DFT results

bare Mo(110) versus α-cristobalite SiO2(101) with 4.9 NH2 per nm², initial uptake of MoCl5 after the inhibitor aniline (100 Pa; a full layer wherever it stays), precursor at 10 Pa | transition-state theory on rev-vdW-DF2//r2SCAN+rVV10 (no better than guessing on published processes) (remark: this method missed its lab check on sticking probabilities; first steps on ideal surfaces, not a film's selectivity; the slab has a lower form; this approach missed its lab check on selectivity) | log10 of the uptake rate on Mo(110) over that on aminated cristobalite (400 °C) -3.2 | log10 of the uptake rate on Mo(110) over that on aminated cristobalite (550 °C) -2.9